Computed values

We ran r2SCAN meta-GGA on BaCdZnBi$_2$ [Cmc2$_1$] and found that its electronic density of states near the Fermi level (within about 0.2 eV) is 0.189 states/eV per atom.
When MnPtNi$_2$ [P4/mmm] (lattice fixed to that of MnPtPd$_2$) is calculated with DFT-LDA (remark: doubtful), the magnetocrystalline anisotropy energy (MAE, easy axis positive) is 0.494 meV atom⁻¹ and the uniaxial magnetocrystalline anisotropy constant K$_u$ (positive for easy axis) is 5.697 MJ/m³.
When BaCuPS4 [I-4] is calculated with r2SCAN meta-GGA, the effective mass of electrons is 1.54 m_e.
When Hf$_4$GaS$_8$ [F$\bar{4}$3m] is calculated with DFT-LDA (remark: doubtful: it includes the strain energy of another functional's geometry), the ΔH$_f$ is -1.59 eV atom⁻¹.